PBEsol gives tetragonal lutetium nickel indium silicide Lu2Ni4InSi3 in P-4m2, no. 115 (on the lattice of La2Ni4InSi3) an electronic DOS in a window of about ±0.2 eV centered on the Fermi energy of 0.568 states/eV per atom.
PBEsol gives monoclinic rubidium potassium copper antimonide Rb3KCu2Sb2 in Pm, no. 6 (-1.2% uniaxial strain along [100]) an average volume per atom of 34.0 A^3/atom.
optPBE-vdW predicts that trigonal intermetallic Ti3NbZn8 in P3m1, no. 156 has an electronic DOS in a window of about ±0.4 eV centered on the Fermi energy of 0.798 states/eV per atom, a spin polarisation in the vicinity of the Fermi level of -12.55 % and a largest single-site spin moment (m_max) of 0.936 μB.
TASK gives rhombohedral BeMg3S2Se2 in R3m, no. 160 (-2.25% biaxial strain in the (10-10) plane) a conduction-band effective mass of 0.45 mₑ.
v2-sregTM predicts that Cu2Al5 in I4/mmm (-1.5% biaxial strain in the (100) plane) has an electronic DOS in a window of about ±0.2 eV centered on the Fermi energy of 0.358 states/eV per atom.
PBEsol gives tetragonal intermetallic Ca5Pt2Sn in I4/mcm, no. 140 an average volume per atom of 26.8 A^3/atom.
r2SCAN gives orthorhombic intermetallic FeSn2 in Fddd, no. 70 (spins alternating (010) planes) (remark: doubtful: it includes the strain energy of another functional's geometry) a total energy with respect to the ferromagnetically initialised solution of 216.7 meV per Fe atom.
LDA gives perovskite-type CMn4 (+3.6% uniaxial strain along [001]) (remark: doubtful: the run may have ended in a false, metastable or unconverged electronic or spin state) a total magnetic moment per atom of 0.00 Bohr magnetons per atom.
r²SCAN+SOC gives hexagonal lanthanum zinc germanide LaZnGe in P6_3/mmc, no. 194 a computed band gap of 0.00 eV.
HSE06 predicts that CdSn3S3Te in R3m has a computed lowest direct band-gap energy E_dir of 1.945 eV.
PBEsol gives orthorhombic As2BGa2P in Imm2, no. 44 an average volume per atom of 18.4 A^3/atom.
r2SCAN predicts that cubic strontium vanadium fluoride SrVF6 in Fm-3m, no. 225 (remark: doubtful: the run may have ended in a false, metastable or unconverged electronic or spin state) has an electronic DOS in a window of about ±0.2 eV centered on the Fermi energy of 1.000 states/eV per atom.